First-principles data

Formula & Space group & Theory & Result \\
\hline
Al3GaP4 & No. 38 & GLLB-SC & hole conductivity effective mass (directional harmonic mean) 0.345 m0 \\
Ga2AgLiSe4 & No. 82 & r2SCAN & hole conductivity effective mass (directional harmonic mean) 0.481 m0; shear modulus (VRH average) 19.05 GPa; E_Hill 50.38 GPa; stiffness matrix element C11 65.30 GPa; stiffness matrix element C12 35.97 GPa \\